DFT results

compound  symmetry  case  theory  result
hexagonal La2O3  P-3m1, No. 164  [11-20] axis strained uniaxially by +3%  r²SCAN  energy relative to the unstrained structure 3.920 meV/atom; axial stress under uniaxial loading (tensile positive) 2.561 GPa
SnGe4Se4Te  R3m, No. 160  +0.75% isotropic strain within the (0001) plane  PBEsol  energy relative to the unstrained structure 0.796 meV/atom; mean in-plane stress σ_∥ (positive = tensile) 0.719 GPa